First-principles data

rutile GeO2 (space group P42/mnm), Hg on Ge's site, charge -1, spin 1/2, about D2h symmetry, nucleus: Ge with 6 O at 1.86 to 1.91 Å, 5.77 Å from the atom with the most spin, mean of 2 alike; HSE06 hybrid DFT (remark: the sign means little, as η is near 1); quadrupole coupling eQVzz/h of ⁷³Ge: -20.1 MHz; field-gradient asymmetry η: 0.93